Simulation summary

formula, case, functional, remark, result
"bare cubic TaN(100), distorted", "reaction MoO2Cl2 → MoO2Cl* + Cl* at a full inhibitor layer of bis(dimethylamino)dimethylsilane (bound by SiMe2(NMe2)2 → SiC4H12N* + C2H6N*; 1.3 per nm²), 1.54 nm² cell, gas at 10 Pa", transition-state theory on rev-vdW-DF2//r2SCAN+rVV10, "not checked against measurements; from a constrained structure, not a true saddle; its electronic state is in doubt; the ideal slab's distortion is peculiar to this cell; with estimated vibrations", "log10 of the site-normalised net rate (s⁻¹) at 250 °C, parallel reactions not considered 4.2; log10 of the site-normalised net rate (s⁻¹) at 400 °C, parallel reactions not considered 4.2; log10 of the site-normalised net rate (s⁻¹) at 550 °C, parallel reactions not considered 4.1"
bare Ru(0001) slab, "reaction Ru(tmm)(CO)3 → C7H5O3Ru* + H* (by C-H scission; Ru(tmm)(CO)3 = tricarbonyl(trimethylenemethane)ruthenium) at a full inhibitor layer of butanoic acid (bound by nPrCOOH → C4H7O2* + ½ H2; 6.3 per nm²), less one molecule per cell,, 1.57 nm² cell, gas at 10 Pa", transition-state theory on optB88-vdW//r2SCAN+rVV10, "not checked against measurements; assumes that the H is carried off; from a constrained structure, not a true saddle; the inhibitors move aside, over an unknown barrier; the top may be a constrained point on the way into the layer; with estimated vibrations", "log10 of the site-normalised net rate (s⁻¹) at 150 °C, parallel reactions not considered -20.9; log10 of the site-normalised net rate (s⁻¹) at 250 °C, parallel reactions not considered -17.2; log10 of the site-normalised net rate (s⁻¹) at 350 °C, parallel reactions not considered -14.7"
Si-H-terminated α-cristobalite SiO2(101) (4.9 groups/nm²), "reaction Si-H* + Hf(NEtMe)4 → Si-NEtMe* + HfH(NEtMe)3 (Hf(NEtMe)4 = tetrakis(ethylmethylamido)hafnium), 1.63 nm² cell, gas at 10 Pa", transition-state theory on r2SCAN+rVV10, this method missed its lab check on sticking probabilities; an unconfirmed saddle; with estimated vibrations, "log10 of the site-normalised net rate (s⁻¹) at 150 °C, parallel reactions not considered -4.8; log10 of the site-normalised net rate (s⁻¹) at 250 °C, parallel reactions not considered -5.1; log10 of the site-normalised net rate (s⁻¹) at 350 °C, parallel reactions not considered -5.3; log10 of the site-normalised net rate (s⁻¹) at 450 °C, parallel reactions not considered -5.3"
amorphous HfO2 with 6.7 OH per nm², "reaction O-H* + HfCp(NMe2)3 → O-Hf(C5H5)(NMe2)2* + HNMe2 (HfCp(NMe2)3 = (cyclopentadienyl)tris(dimethylamido)hafnium) at a full inhibitor layer of 1-hexyne (bound by BuCCH + OH* → C6H9* + H2O; 5.0 per nm²), 1.19 nm² cell, gas at 10 Pa", transition-state theory on rev-vdW-DF2//r2SCAN+rVV10, "not checked against measurements; from a constrained structure, not a true saddle; one patch of a glass that a learned potential made; the final products' energy is unknown; with estimated vibrations", "log10 of the site-normalised net rate (s⁻¹) at 150 °C, parallel reactions not considered -95.2; log10 of the site-normalised net rate (s⁻¹) at 250 °C, parallel reactions not considered -78.4; log10 of the site-normalised net rate (s⁻¹) at 350 °C, parallel reactions not considered -67.0"
bare Mo(110), "reaction MoF6 → MoF5* + F* at a full inhibitor layer of butylphosphonic acid (bound by BuPO3H2 → PC4H10O3* + ½ H2; 5.9 per nm²), 1.54 nm² cell, gas at 10 Pa", transition-state theory on rev-vdW-DF2//r2SCAN+rVV10, "not checked against measurements; a structure isn't fully relaxed; each molecule is taken to wait as the bound ion; from a constrained structure, not a true saddle; its electronic state is in doubt; the adsorbed precursor is ionized, so this holds only at about one per cell; the final products' energy is unknown; the inhibitors move aside, over an unknown barrier; with estimated vibrations", "log10 of the site-normalised net rate (s⁻¹) at 250 °C, parallel reactions not considered -50.3; log10 of the site-normalised net rate (s⁻¹) at 400 °C, parallel reactions not considered -38.7; log10 of the site-normalised net rate (s⁻¹) at 550 °C, parallel reactions not considered -31.4"
"Si(100)-(2×1), with one OH and one H on each dimer, and every OH on the same side of the row", "reaction O-H* + RuCp2 → O-Ru(C5H5)* + CpH (RuCp2 = bis(cyclopentadienyl)ruthenium), 1.18 nm² cell, gas at 10 Pa", transition-state theory on rev-vdW-DF2//r2SCAN+rVV10, this method missed its lab check on sticking probabilities; an upper limit; with estimated vibrations, "log10 of the site-normalised net rate (s⁻¹) at 150 °C, parallel reactions not considered -16.1; log10 of the site-normalised net rate (s⁻¹) at 250 °C, parallel reactions not considered -12.7; log10 of the site-normalised net rate (s⁻¹) at 350 °C, parallel reactions not considered -10.6; log10 of the site-normalised net rate (s⁻¹) at 450 °C, parallel reactions not considered -9.2"
bare W(110) slab, "reaction [C6H6N]* + Hf(MeCp)2Me(OMe) → Me* + [C6H6N]Hf(MeCp)2(OMe)* (Hf(MeCp)2Me(OMe) = methoxo(methyl)bis(methylcyclopentadienyl)hafnium) at a full inhibitor layer of aniline (bound by aniline → C6H6N* + ½ H2; 2.7 per nm²), 1.48 nm² cell, gas at 10 Pa", transition-state theory on rev-vdW-DF2//r2SCAN+rVV10, not checked against measurements; an unconfirmed saddle; with estimated vibrations, "log10 of the site-normalised net rate (s⁻¹) at 150 °C, parallel reactions not considered -10.6; log10 of the site-normalised net rate (s⁻¹) at 250 °C, parallel reactions not considered -9.6; log10 of the site-normalised net rate (s⁻¹) at 350 °C, parallel reactions not considered -9.3"
bare a-Al2O3, "reaction Ru(PhEt)(Et-chd) → Ru(PhEt)* + Et-chd (Ru(PhEt)(Et-chd) = (1-ethyl-1,4-cyclohexadiene)(ethylbenzene)ruthenium), 1.11 nm² cell, gas at 10 Pa", transition-state theory on rev-vdW-DF2//r2SCAN+rVV10, this method missed its lab check on sticking probabilities; a higher saddle may lie on the way; a lower path may exist; crowded by its periodic images; includes a rearrangement of the surface; one patch of a glass that a learned potential made; the saddle may be that of another motion, "log10 of the site-normalised net rate (s⁻¹) at 150 °C, parallel reactions not considered -7.9; log10 of the site-normalised net rate (s⁻¹) at 250 °C, parallel reactions not considered -3.6; log10 of the site-normalised net rate (s⁻¹) at 350 °C, parallel reactions not considered -2.4; log10 of the site-normalised net rate (s⁻¹) at 450 °C, parallel reactions not considered -2.0"
"H/O/TiN(111) with a full O layer on the next-layer N sites and an H:O ratio of 1:3, H sitting on O", "reaction Mo(PhEt)2 → Mo(PhEt)* + PhEt (Mo(PhEt)2 = bis(ethylbenzene)molybdenum), 1.62 nm² cell, gas at 10 Pa", transition-state theory on rev-vdW-DF2//r2SCAN+rVV10, "this method missed its lab check on sticking probabilities; from a constrained structure, not a true saddle; its electronic state is in doubt; with estimated vibrations", "log10 of the site-normalised net rate (s⁻¹) at 150 °C, parallel reactions not considered -23.0; log10 of the site-normalised net rate (s⁻¹) at 250 °C, parallel reactions not considered -18.9; log10 of the site-normalised net rate (s⁻¹) at 350 °C, parallel reactions not considered -16.0; log10 of the site-normalised net rate (s⁻¹) at 450 °C, parallel reactions not considered -13.9"
bare Pt(111) slab, "reaction Hf(NMe2)4 → C8H23HfN4* + H* (by C-H scission; Hf(NMe2)4 = tetrakis(dimethylamido)hafnium) at a full inhibitor layer of acetic acid (bound by AcOH → C2H3O2* + ½ H2; 7.2 per nm²), 1.67 nm² cell, gas at 10 Pa", transition-state theory on rev-vdW-DF2//r2SCAN+rVV10, "not checked against measurements; a product has no bond to the surface, and might desorb; an inhibitor lifts off the surface, over an unknown barrier; an unconfirmed saddle; assumes that the H is carried off; includes a rearrangement of the surface; the inhibitors move aside, over an unknown barrier; with estimated vibrations", "log10 of the site-normalised net rate (s⁻¹) at 150 °C, parallel reactions not considered -10.5; log10 of the site-normalised net rate (s⁻¹) at 250 °C, parallel reactions not considered -9.7; log10 of the site-normalised net rate (s⁻¹) at 350 °C, parallel reactions not considered -9.1"
amorphous WO3 with 4.1 OH per nm² (a model of tungsten's native oxide), "reaction C4H10O3P* + H* → BuPO3H2 at a full inhibitor layer of butylphosphonic acid (bound by BuPO3H2 + OH* → PC4H10O3* + H2O; 1.4 per nm²), 1.46 nm² cell", transition-state theory on r2SCAN+rVV10, this method missed its lab check on layers' densities and losses; one patch of a glass that a learned potential made; the reference surface relaxed to a lower form, "log10 of the site-normalised net rate (s⁻¹) at 150 °C, parallel reactions not considered -8.9; log10 of the site-normalised net rate (s⁻¹) at 250 °C, parallel reactions not considered -3.2; log10 of the site-normalised net rate (s⁻¹) at 350 °C, parallel reactions not considered 0.7; log10 of the site-normalised net rate (s⁻¹) at 450 °C, parallel reactions not considered 3.4"
a-InGaZnO4 with an OH site density of 6.9 sites/nm², "reaction Hf(OtBu)4 → Hf(OtBu)3* + OtBu* (with one of the surface's OH pulled off it and onto the Hf in the product's settled form; Hf(OtBu)4 = tetrakis(tert-butoxo)hafnium), 2.33 nm² cell, gas at 10 Pa", transition-state theory on HSE06-D3(BJ)//r2SCAN+rVV10, "r2SCAN+rVV10 missed its lab check on sticking probabilities; a lower path may exist; includes a rearrangement of the surface; one patch of a glass that a learned potential made; the adsorbed molecule has a nearly broken bond; the product can fall back, so it assumes a further step that takes 1 s; the slab has a lower form; with estimated vibrations", "log10 of the site-normalised net rate (s⁻¹) at 150 °C, parallel reactions not considered -10.5; log10 of the site-normalised net rate (s⁻¹) at 250 °C, parallel reactions not considered -8.7; log10 of the site-normalised net rate (s⁻¹) at 350 °C, parallel reactions not considered -7.6; log10 of the site-normalised net rate (s⁻¹) at 450 °C, parallel reactions not considered -7.6"
"NH2/NH-terminated amorphous Si3N4 (4.3 NH2/nm², 4.3 NH/nm²)", "reaction N-H* + Al(iBu)3 → N-Al(iBu)2* + isobutane (Al(iBu)3 = triisobutylaluminium), 2.33 nm² cell, gas at 10 Pa", transition-state theory on r2SCAN+rVV10, this method missed its lab check on sticking probabilities; a lower path may exist; its edge-sharing tetrahedra may be unusually reactive; one patch of a glass that a learned potential made; the slab has a lower form, "log10 of the site-normalised net rate (s⁻¹) at 150 °C, parallel reactions not considered -1.9; log10 of the site-normalised net rate (s⁻¹) at 250 °C, parallel reactions not considered 0.5; log10 of the site-normalised net rate (s⁻¹) at 350 °C, parallel reactions not considered 1.4; log10 of the site-normalised net rate (s⁻¹) at 450 °C, parallel reactions not considered 0.6"
Si0.5Ge0.5(100)(2×1) at 1 ML H coverage (one H on each dimer atom), "reaction Si-H* + HfCp(NMe2)3 → Si-Hf(C5H5)(NMe2)2* + HNMe2 (HfCp(NMe2)3 = (cyclopentadienyl)tris(dimethylamido)hafnium), 1.22 nm² cell, gas at 10 Pa", transition-state theory on optB88-vdW//r2SCAN+rVV10, r2SCAN+rVV10 missed its lab check on sticking probabilities; one random arrangement of the alloy; with estimated vibrations, "log10 of the site-normalised net rate (s⁻¹) at 150 °C, parallel reactions not considered -0.4; log10 of the site-normalised net rate (s⁻¹) at 250 °C, parallel reactions not considered -0.8; log10 of the site-normalised net rate (s⁻¹) at 350 °C, parallel reactions not considered -1.0; log10 of the site-normalised net rate (s⁻¹) at 450 °C, parallel reactions not considered -1.2"
bare Co(0001) slab, "reaction MoCl5 → MoCl4* + Cl* at a full inhibitor layer of butanethiol (bound by BuSH → C4H9S* + ½ H2; 6.1 per nm²), 1.47 nm² cell, gas at 10 Pa", transition-state theory on optB88-vdW//r2SCAN+rVV10, "not checked against measurements; a surface atom is drawn up, over an unknown barrier; from a constrained structure, not a true saddle; the adsorbed precursor is ionized, so this holds only at about one per cell; the final products' energy is unknown; with estimated vibrations", "log10 of the site-normalised net rate (s⁻¹) at 250 °C, parallel reactions not considered -21.1; log10 of the site-normalised net rate (s⁻¹) at 400 °C, parallel reactions not considered -16.6; log10 of the site-normalised net rate (s⁻¹) at 550 °C, parallel reactions not considered -13.7"
"model Ru native oxide: disordered RuO2 overlayer on Ru(0001), 3.8 OH per nm²", "reaction O-H* + MoO2Br2 → O-MoO2Br* + HBr, 1.57 nm² cell, gas at 10 Pa", transition-state theory on optB88-vdW//r2SCAN+rVV10, r2SCAN+rVV10 missed its lab check on sticking probabilities; includes a change of the surface's moments; its electronic state is in doubt; one patch of a glass that a learned potential made; the adsorbed molecule has a nearly broken bond; the product isn't quite the equation's, "log10 of the site-normalised net rate (s⁻¹) at 150 °C, parallel reactions not considered -0.2; log10 of the site-normalised net rate (s⁻¹) at 250 °C, parallel reactions not considered 3.0; log10 of the site-normalised net rate (s⁻¹) at 350 °C, parallel reactions not considered 4.0; log10 of the site-normalised net rate (s⁻¹) at 450 °C, parallel reactions not considered 4.0"